First-principles data

Formula; Symmetry; System; Functional; Result
Li5RuO6; C2/m; 99Ru Mössbauer spectrum; r2SCAN meta-GGA; "δ_IS (Ru, rel. to Ru metal) 0.55 mm/s; eQV_zz(Ru) -0.17 mm/s; V_zz at the Ru nucleus -2.14 ×10²¹ V/m²; EFG asymmetry parameter η at the Ru site 0.54"
Ir₄RuSc₅; #123; Mössbauer hyperfine parameters of 99Ru; r2SCAN meta-GGA; "δ_IS (Ru, rel. to Ru metal) -0.13 mm/s; eQV_zz(Ru) 0.18 mm/s; V_zz at the Ru nucleus 2.34 ×10²¹ V/m²; EFG asymmetry parameter η at the Ru site 0.00"
RhRuYB₂; #119; Mössbauer hyperfine parameters of 99Ru; r2SCAN meta-GGA; "δ_IS (Ru, rel. to Ru metal) -0.10 mm/s; eQV_zz(Ru) 0.90 mm/s; V_zz at the Ru nucleus 11.7 ×10²¹ V/m²; EFG asymmetry parameter η at the Ru site 0.00"
Ga₅Ru₂Sr; #71; Mössbauer hyperfine parameters of 99Ru; r2SCAN meta-GGA; "δ_IS (Ru, rel. to Ru metal) -0.30 mm/s; eQV_zz(Ru) -0.40 mm/s; V_zz at the Ru nucleus -5.16 ×10²¹ V/m²; EFG asymmetry parameter η at the Ru site 0.83"
Ru2GaAl; P4/mmm; 99Ru Mössbauer spectrum; r2SCAN meta-GGA; "δ_IS (Ru, rel. to Ru metal) -0.48 mm/s; eQV_zz(Ru) -0.13 mm/s; V_zz at the Ru nucleus -1.66 ×10²¹ V/m²; EFG asymmetry parameter η at the Ru site 0.72"
RuThSi₃; #107; Mössbauer hyperfine parameters of 99Ru; r2SCAN meta-GGA; "δ_IS (Ru, rel. to Ru metal) -0.16 mm/s; eQV_zz(Ru) -0.42 mm/s; V_zz at the Ru nucleus -5.36 ×10²¹ V/m²; EFG asymmetry parameter η at the Ru site 0.00"
O₂RuF₅; #71; Mössbauer hyperfine parameters of 99Ru; r2SCAN+rVV10; "δ_IS (Ru, rel. to Ru metal) -0.12 mm/s; eQV_zz(Ru) 1.78 mm/s; V_zz at the Ru nucleus 23.0 ×10²¹ V/m²; EFG asymmetry parameter η at the Ru site 0.01"
RuMn₈; #139; Mössbauer hyperfine parameters of 99Ru; r2SCAN meta-GGA; "δ_IS (Ru, rel. to Ru metal) -0.08 mm/s; eQV_zz(Ru) -0.26 mm/s; V_zz at the Ru nucleus -3.40 ×10²¹ V/m²; EFG asymmetry parameter η at the Ru site 0.00"
RuLa₄Ge; #15; Mössbauer hyperfine parameters of 99Ru; r2SCAN meta-GGA; "δ_IS (Ru, rel. to Ru metal) 0.13 mm/s; eQV_zz(Ru) 1.16 mm/s; V_zz at the Ru nucleus 15.0 ×10²¹ V/m²; EFG asymmetry parameter η at the Ru site 0.06"
V6NiRu; Pm-3; 99Ru Mössbauer spectrum; r2SCAN meta-GGA; "δ_IS (Ru, rel. to Ru metal) 0.41 mm/s; eQV_zz(Ru) 0.00 mm/s"
Sr2AcRuO6; P21/c; 99Ru Mössbauer spectrum; r2SCAN meta-GGA; "δ_IS (Ru, rel. to Ru metal) 0.04 mm/s; eQV_zz(Ru) 0.11 mm/s; V_zz at the Ru nucleus 1.42 ×10²¹ V/m²; EFG asymmetry parameter η at the Ru site 0.99"
BiRuSb; #14; Mössbauer hyperfine parameters of 99Ru; r2SCAN meta-GGA; "δ_IS (Ru, rel. to Ru metal) -0.62 mm/s; eQV_zz(Ru) 1.03 mm/s; V_zz at the Ru nucleus 13.3 ×10²¹ V/m²; EFG asymmetry parameter η at the Ru site 0.72"
Y10RuGa3; P63/mmc; 99Ru Mössbauer spectrum; r2SCAN meta-GGA; "δ_IS (Ru, rel. to Ru metal) 0.36 mm/s; eQV_zz(Ru) 0.75 mm/s; V_zz at the Ru nucleus 9.67 ×10²¹ V/m²; EFG asymmetry parameter η at the Ru site 0.00"
Rh₃RuV₄; #26; Mössbauer hyperfine parameters of 99Ru; r2SCAN meta-GGA; "δ_IS (Ru, rel. to Ru metal) 0.09 mm/s; eQV_zz(Ru) 0.15 mm/s; V_zz at the Ru nucleus 1.90 ×10²¹ V/m²; EFG asymmetry parameter η at the Ru site 0.67"
Cs3RuBr7; P4/mbm; 99Ru Mössbauer spectrum; r2SCAN+rVV10; "δ_IS (Ru, rel. to Ru metal) -0.47 mm/s; eQV_zz(Ru) 1.67 mm/s; V_zz at the Ru nucleus 21.6 ×10²¹ V/m²; EFG asymmetry parameter η at the Ru site 0.07"
V2Ru; I4/mmm; 99Ru Mössbauer spectrum; r2SCAN meta-GGA; "δ_IS (Ru, rel. to Ru metal) 0.13 mm/s; eQV_zz(Ru) -0.15 mm/s; V_zz at the Ru nucleus -1.92 ×10²¹ V/m²; EFG asymmetry parameter η at the Ru site 0.00"
RuFeHfSi; #216; Mössbauer hyperfine parameters of 99Ru; r2SCAN meta-GGA; "δ_IS (Ru, rel. to Ru metal) -0.32 mm/s; eQV_zz(Ru) 0.00 mm/s"
Ga₄Ru₄Y₃; #217; Mössbauer hyperfine parameters of 99Ru; r2SCAN meta-GGA; "δ_IS (Ru, rel. to Ru metal) -0.24 mm/s; eQV_zz(Ru) -0.34 mm/s; V_zz at the Ru nucleus -4.37 ×10²¹ V/m²; EFG asymmetry parameter η at the Ru site 0.00"
Ru2HfGe; Fm-3m; 99Ru Mössbauer spectrum; r2SCAN meta-GGA; "δ_IS (Ru, rel. to Ru metal) -0.56 mm/s; eQV_zz(Ru) 0.00 mm/s"
IrRu₂La₅; #140; Mössbauer hyperfine parameters of 99Ru; r2SCAN meta-GGA; "δ_IS (Ru, rel. to Ru metal) 0.16 mm/s; eQV_zz(Ru) -0.57 mm/s; V_zz at the Ru nucleus -7.31 ×10²¹ V/m²; EFG asymmetry parameter η at the Ru site 0.23"
Zr3Ru; P4/mmm; 99Ru Mössbauer spectrum; r2SCAN meta-GGA; "δ_IS (Ru, rel. to Ru metal) -0.04 mm/s; eQV_zz(Ru) -0.09 mm/s; V_zz at the Ru nucleus -1.15 ×10²¹ V/m²; EFG asymmetry parameter η at the Ru site 0.00"
IrRuLa₂P₂O₂; #115; Mössbauer hyperfine parameters of 99Ru; r2SCAN meta-GGA; "δ_IS (Ru, rel. to Ru metal) -0.44 mm/s; eQV_zz(Ru) -0.01 mm/s; V_zz at the Ru nucleus -0.078 ×10²¹ V/m²; EFG asymmetry parameter η at the Ru site 0.00"
Sr2TmRuO6; P21/c; 99Ru Mössbauer spectrum; r2SCAN meta-GGA; "δ_IS (Ru, rel. to Ru metal) 0.09 mm/s; eQV_zz(Ru) 0.03 mm/s; V_zz at the Ru nucleus 0.40 ×10²¹ V/m²; EFG asymmetry parameter η at the Ru site 0.98"
RuCoTe₄; #14; Mössbauer hyperfine parameters of 99Ru; r2SCAN meta-GGA; "δ_IS (Ru, rel. to Ru metal) -0.59 mm/s; eQV_zz(Ru) -0.37 mm/s; V_zz at the Ru nucleus -4.82 ×10²¹ V/m²; EFG asymmetry parameter η at the Ru site 0.40"
Ga₉Ru₂Ba; #191; Mössbauer hyperfine parameters of 99Ru; r2SCAN meta-GGA; "δ_IS (Ru, rel. to Ru metal) -0.30 mm/s; eQV_zz(Ru) 0.39 mm/s; V_zz at the Ru nucleus 4.99 ×10²¹ V/m²; EFG asymmetry parameter η at the Ru site 0.00"
ScRuAl2; P21/m; 99Ru Mössbauer spectrum; r2SCAN meta-GGA; "δ_IS (Ru, rel. to Ru metal) -0.17 mm/s; eQV_zz(Ru) -0.45 mm/s; V_zz at the Ru nucleus -5.78 ×10²¹ V/m²; EFG asymmetry parameter η at the Ru site 0.39"
Ir₆RuMg; #123; Mössbauer hyperfine parameters of 99Ru; r2SCAN meta-GGA; "δ_IS (Ru, rel. to Ru metal) -0.16 mm/s; eQV_zz(Ru) -0.05 mm/s; V_zz at the Ru nucleus -0.67 ×10²¹ V/m²; EFG asymmetry parameter η at the Ru site 0.00"
RuScCaO₆; #163; Mössbauer hyperfine parameters of 99Ru; r2SCAN meta-GGA; "δ_IS (Ru, rel. to Ru metal) 0.54 mm/s; eQV_zz(Ru) 0.23 mm/s; V_zz at the Ru nucleus 3.01 ×10²¹ V/m²; EFG asymmetry parameter η at the Ru site 0.00"
Al₃RuSc₄; #123; Mössbauer hyperfine parameters of 99Ru; r2SCAN meta-GGA; "δ_IS (Ru, rel. to Ru metal) -0.09 mm/s; eQV_zz(Ru) 0.07 mm/s; V_zz at the Ru nucleus 0.85 ×10²¹ V/m²; EFG asymmetry parameter η at the Ru site 0.00"
RuCo₂Ba₃O₉; #8; Mössbauer hyperfine parameters of 99Ru; r2SCAN meta-GGA; "δ_IS (Ru, rel. to Ru metal) -0.01 mm/s; eQV_zz(Ru) -0.12 mm/s; V_zz at the Ru nucleus -1.49 ×10²¹ V/m²; EFG asymmetry parameter η at the Ru site 0.64"
GaRuTa₆; #200; Mössbauer hyperfine parameters of 99Ru; r2SCAN meta-GGA; "δ_IS (Ru, rel. to Ru metal) 0.09 mm/s; eQV_zz(Ru) 0.00 mm/s"
Ba2RuF8; C2/m; 99Ru Mössbauer spectrum; r2SCAN meta-GGA; "δ_IS (Ru, rel. to Ru metal) -0.34 mm/s; eQV_zz(Ru) 1.27 mm/s; V_zz at the Ru nucleus 16.4 ×10²¹ V/m²; EFG asymmetry parameter η at the Ru site 0.03"